Calculated properties

compound	case	method	remark	result
Rh(111) with 1.0 F/nm² on the terrace	etch step *RhF2 + *F → RhF3(g) (the Rh is an adatom, and takes F from the terrace), surface area of 0.99 nm² per cell	RPBE//r²SCAN+rVV10	not checked against measurements; its electronic state is in doubt; r2SCAN+rVV10's magnetism here may be an artefact	reaction energy excluding product desorption 0.41 eV; reaction energy to the most stable adsorbed product state found -0.12 eV
low-cristobalite SiO₂(101) carrying 4.9 single silanol (≡Si–OH) sites per nm²	etch step (*O)3Zr(OH) + HF(g) → (*O)3ZrF + H2O(g) (HF replacing OH; Zr in place of the reacting Si atom), simulation cell of 1.63 nm²	r²SCAN+rVV10	not checked against measurements	relative energy of the separated products (separated reactants = 0) -0.51 eV; ΔE (separated reactants → adsorbed products) -1.25 eV; energy required to desorb the volatile reaction product 0.74 eV
loss of one H atom from adsorbed CH₃OH to the Mo(111) surface, leaving CH₃O* and H*	-	optB88-vdW//rev-vdW-DF2	not checked against measurements	ΔE of reaction with adsorbates at infinite separation -1.16 eV
reaction Ru(acac)* + H* → Ru* + Hacac* on Ru/Si-terminated CsCl-type RuSi(110)	Hacac: acetylacetone (enol), acac: acetylacetonate	rev-vdW-DF2	this method puts whole depositions too far uphill	ΔE of reaction with adsorbates at infinite separation 0.83 eV
pristine Ru(0001)	reaction RuO4 → RuO3* + O* at a full inhibitor layer of butanal (bound by butanal → C4H7O* + ½ H2; 3.8 per nm²), less one molecule per cell,, A = 1.57 nm² per cell	r²SCAN+rVV10	not checked against measurements; the inhibitors move aside, over an unknown barrier	ΔE_rxn (separated reactants → adsorbed products) -4.50 eV
reaction NiCp2* → Ni(cyclo[CCHCHCHCH])(Cp)* + H* on Ni-terminated δ-Ni2Si(100) (axes b < a < c)	-	optB88-vdW//rev-vdW-DF2	this method puts whole depositions too far uphill	ΔE of reaction with adsorbates at infinite separation -2.10 eV
acac_ad + CH₃OH_ad → Hacac_ad + CH₃O_ad on the (111) surface of Ni	Hacac: acetylacetone (enol), acac: acetylacetonate	rev-vdW-DF2	not checked against measurements	ΔE of reaction with adsorbates at infinite separation -0.12 eV
F-terminated Si(100)-(2×1), one F per dimer atom	etch step (*Si)2SiF2 + F(g) → (*Si)SiF3 + *Si• (F• breaking the Si-Si back bond; once the site has reacted with 1 F2), surface area of 1.18 nm² per cell	HSE06-D3(BJ)//r²SCAN+rVV10 with a ωB97M-V cluster correction	not checked against measurements; its electronic state is in doubt	ΔE from the separated reactants to the product -3.99 eV
elementary step CH₃CH₂C* → CH₃CHC* + H* on the Si-terminated (011) surface of PtSi (axes b < a < c)	-	RPBE//rev-vdW-DF2	not checked against measurements; the surface itself rearranges	ΔE of reaction with adsorbates at infinite separation -0.49 eV
elementary step AlH(acac)* → AlH* + acac* over the Cu(111) slab	acac: acetylacetonate	RPBE//rev-vdW-DF2	this method puts whole depositions too far uphill	ΔE of reaction with adsorbates at infinite separation 2.31 eV
loss of one Cl atom from adsorbed BH₂Cl to the W(110) surface, leaving BH₂* and Cl*	-	RPBE//rev-vdW-DF2	not checked against measurements	ΔE of reaction with adsorbates at infinite separation -0.73 eV
bare monoclinic ZrO2(-111)	etch step PF3(g) → F (on 1 Zr) + PF2 (on 1 O and 2 Zr) (PF3 breaking its P-F bond), 1.33 nm² cell	r²SCAN+rVV10	not checked against measurements	reaction energy ΔEr (product relative to isolated reactants) -1.50 eV
hydrogen-terminated 4H-SiC(0001) surface with one H bonded to each topmost Si	reaction Si-H* + HfCl4 → Si-HfCl3* + HCl, A = 0.98 nm² per cell	ωB97M-V//r²SCAN+rVV10	not checked against measurements; on the hexagonally stacked one of this polytype's two terraces	ΔE_rxn (separated reactants → adsorbed products) 1.88 eV; overall energy change of reaction from isolated reactants to isolated products 2.09 eV; byproduct desorption energy, E_des 0.21 eV
Ta(110) with 4.9 Cl per nm² on its terrace	etch step *TaCl3 + *Cl → TaCl4(g) (the Ta is an adatom, and takes Cl from the terrace), 1.23 nm² cell	rev-vdW-DF2//r²SCAN+rVV10	not checked against measurements; the product is barely a minimum	reaction energy excluding product desorption 0.41 eV
the reaction SiH2N(CH3)2* → SiHN(CH3)2* + H* on Si/Ti-terminated C54-TiSi2(131) (axes a < b < c)	-	RPBE//rev-vdW-DF2	not checked against measurements	ΔE of reaction with adsorbates at infinite separation -0.01 eV
scission of surface-bound CNH into surface-bound NH and a carbon adatom on the Al/Sc termination of Al₃Sc(111)	-	r²SCAN+rVV10//rev-vdW-DF2	not checked against measurements; an adsorbed atom has sunk below the surface	ΔE of reaction with adsorbates at infinite separation -1.80 eV
clean TiN(100)	reaction MoF6 → MoF6* (between the inhibitors) at a full inhibitor layer of aniline (bound by aniline → C6H6N* + ½ H2; 4.5 per nm²), A = 1.78 nm² per cell	rev-vdW-DF2//r²SCAN+rVV10	not checked against measurements	ΔE_rxn (separated reactants → adsorbed products) -1.15 eV
the reaction SiHCl3* → SiCl3* + H* on Si-terminated tetragonal MoSi2(112)	-	r²SCAN+rVV10//rev-vdW-DF2	not checked against measurements	ΔE of reaction with adsorbates at infinite separation -1.36 eV
reaction Ni(tmeda)Cl* + AlH(CH3)2Cl* → Ni(tmeda)(CH3)Cl* + AlH(CH3)Cl* on Al/Ni-terminated NiAl(110)	tmeda: tetramethylethylenediamine	rev-vdW-DF2	this method puts whole depositions too far uphill; a bond is so stretched that an adsorbate may be little more than its pieces	ΔE of reaction with adsorbates at infinite separation 0.15 eV
dissociation of adsorbed HCHO into adsorbed HCO and H on the Ir(111) surface precovered with 1.9 MeCp ligands per nm²	in-plane cell area 1.61 nm²	rev-vdW-DF2	not checked against measurements	ΔE of reaction with adsorbates at infinite separation -0.55 eV
dissociation of SiHBr₂* into SiHBr* and Br* on the Si-terminated TiSi(210) surface (lattice parameters b < c < a)	-	RPBE//rev-vdW-DF2	not checked against measurements	ΔE of reaction with adsorbates at infinite separation -0.07 eV
Cu₂O(100) with 5.6 bridging OH per 100 Å² (model for the native oxide on copper)	reaction O-H* + Ru(cymene)(chd) → O-Ru(cymene)(chd·H)* (Ru(cymene)(chd) = (1,3-cyclohexadiene)(p-cymene)ruthenium), A = 1.43 nm² per cell	optB88-vdW//r²SCAN+rVV10	not checked against measurements	ΔE_rxn (separated reactants → adsorbed products) -0.55 eV
surface reaction Ta(C₂H₄)Br₄_ads → TaBr₄_ads + C₂H₄_ads on Al₃Ta(110), Al termination	-	RPBE//rev-vdW-DF2	this method puts whole depositions too far uphill	ΔE of reaction with adsorbates at infinite separation -0.75 eV
GaN(10-10), with one OH on each top Ga and one H on each top N	etch step *Ga + *OH + HF(g) + HF(g) → *Ga-F + HF(g) + H2O(g) (HF turning OH into H2O, with a second HF as the proton's relay), 0.99 nm² cell	rev-vdW-DF2//r²SCAN+rVV10	not checked against measurements	relative energy of the separated products (separated reactants = 0) -0.22 eV; ΔE (separated reactants → adsorbed products) -1.28 eV; energy required to desorb both gaseous products 1.06 eV
CH₃CH₂CH₂CH* → CH₃CH₂CH₂C* + H* on Co/Si-terminated CoSi(100)	-	RPBE//rev-vdW-DF2	not checked against measurements	ΔE of reaction with adsorbates at infinite separation 0.52 eV
elementary step CHCHCHC* → CCHCHC* + H* on the Al-terminated (110) surface of γ-TiAl	-	optB88-vdW//rev-vdW-DF2	not checked against measurements	ΔE of reaction with adsorbates at infinite separation -0.35 eV
(100)-oriented Si₀.₅Ge₀.₅ with a 2×1 surface whose dimer atoms each carry one Cl	etch step (*Ge)SiCl3 + *Ge-Cl → *Ge-*Ge + SiCl4(g), where the two that stay were already bonded before the step (SiCl4 leaving, with a neighbour's Cl; once the site has reacted with 2 HCl), initial d(Si-Cl) = 2.03, 2.03, 2.04 Å and d(Si-Ge) = 2.43 Å at the reacting Si, 2.43 Å bond broken, cell area 1.22 nm²	r²SCAN+rVV10	not checked against measurements; includes the strain of a crowded layer; one random arrangement of the alloy	reaction energy (to the separated products, at the best site found) 0.51 eV
hydroxylated monoclinic HfO2(-111), with 2.3 terminal OH and 2.3 bridging OH per nm²	reaction O-H* + O-HfCl3* → (O)2HfCl2* + HCl (later ligand exchange; following O-H* + HfCl4 → O-HfCl3* + HCl; the grafted Hf is bonded to two O and one OH of the surface), 1.31 nm² cell	HSE06-D3(BJ)//r²SCAN+rVV10	not checked against measurements	energy of reaction to the separated products 2.14 eV; surface reaction energy excluding product desorption 1.60 eV; E_des (product) 0.54 eV
*AlH₂F → *AlHF + *H on Al₃Ti(110) (Al-terminated)	-	rev-vdW-DF2	this method puts whole depositions too far uphill	ΔE of reaction with adsorbates at infinite separation 0.03 eV